- HfO2/SiO2 on Si(001), O atom (bonded to 4 Hf at 2.10 to 2.23 Å; 4.9 Å into the amorphous HfO2 from the SiO2/HfO2 interface nearest the channel's upper face) in a stack: DFT-HSE06 (remark: one small model of the interface) ground-state IAO charge of O -0.78 e
- SiO2 on polar 4H-SiC surfaces, O atom (bonded to 1 H at 0.97 Å and 1 Si at 1.65 Å with an angle of 112°; bonded to the added H; 3.1 Å into the amorphous SiO2 from the interface at the Si face (0001) of 4H-SiC) at interstitial H (charge +1; 3.8 Å into the amorphous SiO2 from the interface at the Si face (0001) of 4H-SiC) in a stack: DFT-HSE06 (remark: one small model of the interface; a bond of the stack has broken) ground-state IAO charge of O -0.81 e
- a-ZrO2 on a-Al2O3, O atom (bonded to 3 Al at 1.75 to 1.93 Å; 1.2 Å from the defect's centre; 3.2 Å into the amorphous Al2O3 from the interface) at an O vacancy (charge +2; 3.1 Å into the amorphous Al2O3 from the interface) in a stack: DFT-HSE06 (remark: one small model of the interface; includes a wider rearrangement of the stack; atoms move off their sites; the defect has rebonded away from its first site) ground-state IAO charge of O -0.89 e
- amorphous HfO2 on amorphous In3GaZn2O8, O atom (bonded to 1 Zn at 2.05 Å and 3 In at 2.05 to 2.13 Å; 3.8 Å into the amorphous In3GaZn2O8 from the interface) in a stack: DFT-HSE06 (remark: one small model of the interface) ground-state IAO charge of O -0.95 e
- GaN(0001) with an overlayer of Al2O3, O atom (bonded to 2 Al at 1.81 to 1.90 Å and 1 Ga at 1.87 Å; 2.7 Å from the defect's centre; 0.8 Å into the amorphous Al2O3 from the interface at the Ga face (0001) of GaN) at an O vacancy (charge 0; 0.8 Å into the amorphous Al2O3 from the interface at the Ga face (0001) of GaN) in a stack: DFT-HSE06 (remark: one small model of the interface; the glass has partly ordered) ground-state IAO charge of O -0.83 e
- interface model of monoclinic HfO2(001) on a-SiO2, O atom (bonded to 2 Hf at 1.93 to 1.96 Å with an angle of 121°; 5.2 Å from the defect's centre; 0.3 Å into the monoclinic HfO2 from the interface) at interstitial H (charge -1; 1.3 Å into the amorphous SiO2 from the interface) in a stack: DFT-HSE06 (remark: one small model of the interface) ground-state IAO charge of O -0.72 e
- SiO2/Si(001) (model 2), O atom (bonded to 2 Si at 1.61 to 1.62 Å with an angle of 144°; 2.0 Å into the amorphous SiO2 from the interface) in a stack: DFT-HSE06 (remark: one small model of the interface) ground-state IAO charge of O -0.92 e
- layer of (100)-oriented o-HfO2 with an amorphous Al2O3 underlayer, O atom (bonded to 3 Al at 1.83 to 1.92 Å and 1 Hf at 2.38 Å; 0.8 Å into the amorphous Al2O3 from the interface) in a stack: DFT-HSE06 (remark: one small model of the interface) ground-state IAO charge of O -0.88 e
- Si(001) with an overlayer of Si4O5N2, O atom (bonded to 2 Si at 1.61 to 1.63 Å with an angle of 126°; 3.3 Å from the defect's centre; 5.4 Å into the amorphous Si4O5N2 from the interface) at a Si dangling bond (backed by two N and one O) with added F (charge 0; 2.4 Å into the amorphous Si4O5N2 from the interface) in a stack: DFT-HSE06 (remark: one small model of the interface) ground-state IAO charge of O -0.90 e